ordered CaZn2In0.5Ga1.5 (C222, no. 21), lithium incorporated on the zinc sublattice (site 1 of 3), 1 in 12 | optB88-vdW | DOS within ~0.4 eV of E_F: 0.362 states/eV per atom
MgScPdNi (F-43m, no. 216) | AM05 | DOS within ~0.4 eV of E_F: 0.619 states/eV per atom
Hf3Zr4TaN8 (R-3m), Pb substituting for Zr (site 1 of 2), 1 in 8 | r2SCAN+rVV10 | DOS within ~0.4 eV of E_F: 0.330 states/eV per atom
Ta4NbCN4 (P3m1) | optB88-vdW | DOS within ~0.4 eV of E_F: 0.315 states/eV per atom
ordered MnBr0.5I2.5 (Amm2, no. 38) | r2SCAN+rVV10 | DOS within ~0.4 eV of E_F: 0.670 states/eV per atom | spin polarisation near the Fermi level: 78.40 % | largest local magnetic moment (spin contribution): 4.046 μB
Pd4Ag3Te (I4/mmm, no. 139), neutral silver monovacancy (14-fold site), 32-atom cell | r²SCAN | DOS within ~0.4 eV of E_F: 0.423 states/eV per atom
Ca5Zn2Al (Fmmm, no. 69) | optB88-vdW | DOS within ~0.4 eV of E_F: 0.865 states/eV per atom
Hf6CN2 (P-31m, no. 162), neutral interstitial carbon, 27-atom cell | r²SCAN | DOS within ~0.4 eV of E_F: 0.497 states/eV per atom
Ba2Au4ZnGa3 (C222), Si substituting for Ga (4-fold site), 1 in 9 | vdW-DF-cx | DOS within ~0.4 eV of E_F: 0.487 states/eV per atom
SrMg3Ag2 (P6/mmm, no. 191), neutral strontium monovacancy, 36-atom cell | r²SCAN | DOS within ~0.4 eV of E_F: 0.475 states/eV per atom
LaNiO3 (Imma, no. 74), neutral oxygen monovacancy (5-fold site), 40-atom cell | GGA-PBEsol | DOS within ~0.4 eV of E_F: 0.438 states/eV per atom | total spin moment per cell: 0.000 μB | largest local magnetic moment (spin contribution): 0.000 μB
Ba2F5 (Ibam), Se substituting for F (site 2 of 3), 1 in 20 | GGA-PBEsol (remark: doubtful: the average over energy may be far from the value at the Fermi level itself, and can even change the other way) | DOS within ~0.4 eV of E_F: 0.101 states/eV per atom
hexagonal pentatitanium trisilicide, tungsten incorporated on the silicon sublattice, 1 in 12 | GGA-PBEsol | DOS within ~0.4 eV of E_F: 0.786 states/eV per atom
TiMnFe2Ir2Al2 (P-4m2, no. 115), neutral titanium monovacancy, 32-atom cell | GGA-PBEsol (remark: doubtful) | DOS within ~0.4 eV of E_F: 0.566 states/eV per atom | spin polarisation near the Fermi level: 56.77 % | total spin moment per cell: 8.119 μB | largest local magnetic moment (spin contribution): 2.547 μB
La4Ni3CO7 (C2, no. 5), middle pair | GGA-PBEsol | DOS within ~0.4 eV of E_F: 0.374 states/eV per atom | spin polarisation near the Fermi level: -6.62 % | total spin moment per cell: 0.928 μB | largest local magnetic moment (spin contribution): 0.367 μB
Ti2S3 (titanium sesquisulfide) (P-31c, no. 163), neutral titanium monovacancy (site 2 of 3), 40-atom cell | r²SCAN | DOS within ~0.4 eV of E_F: 0.536 states/eV per atom
Sb3SeS2 (P1, no. 1) | HSE06+D3(BJ) (remark: doubtful) | DOS within ~0.4 eV of E_F: 0.065 states/eV per atom
RhPt8Pd2 (C2/m) | r²SCAN | DOS within ~0.4 eV of E_F: 1.507 states/eV per atom
Ti2CAs (P63/mmc, no. 194), aluminum incorporated on the arsenic sublattice, 25% Al | AM05 | DOS within ~0.4 eV of E_F: 0.501 states/eV per atom
D022 vanadium trialuminide (I4/mmm, no. 139), titanium incorporated on the aluminum sublattice (site 2 of 2), 1 in 27 | GGA-PBEsol | DOS within ~0.4 eV of E_F: 0.385 states/eV per atom
Mg4NiCu2 (R-3m, no. 166), iron incorporated on the nickel sublattice, 1 in 4 | r2SCAN+rVV10 | DOS within ~0.4 eV of E_F: 0.382 states/eV per atom | spin polarisation near the Fermi level: -7.14 % | total spin moment per cell: 2.583 μB | largest local magnetic moment (spin contribution): 3.044 μB
HfSb2 (hafnium diantimonide) (P4/nmm, no. 129), titanium incorporated on the hafnium sublattice, 1 in 8 | r²SCAN | DOS within ~0.4 eV of E_F: 0.343 states/eV per atom
Cu2Ni3Pd2 (Cm, no. 8) | GGA-PBEsol | DOS within ~0.4 eV of E_F: 1.301 states/eV per atom | spin polarisation near the Fermi level: -44.84 % | largest local magnetic moment (spin contribution): 0.614 μB | mixing enthalpy with respect to C2/m Cu2Pd5 and C2/m Cu2Ni5: 22.78 meV per atom
YCu4 (I4/mmm, no. 139) | r2SCAN+SOC | DOS within ~0.4 eV of E_F: 0.427 states/eV per atom